Simulation summary

When the reaction GeH4(g) + Cl* → H* + GeH3Cl(g) (exchange with a surface group; the two bonds swap partners) at a surface Sn atom next to Ge on Cl-covered Ge(001)-2×1 (2.56 nm² cell) is calculated with r2SCAN+rVV10, the d(H–Sn) at the TS (bond formed) is 1.83 Å, the d(Ge–Cl) at the TS (bond formed) is 2.59 Å, the d(H–Ge) at the TS (bond cleaved) is 1.85 Å, the d(Sn–Cl) at the TS (bond cleaved) is 2.65 Å and the lower limit of the transition-state imaginary frequency is 325 1/cm.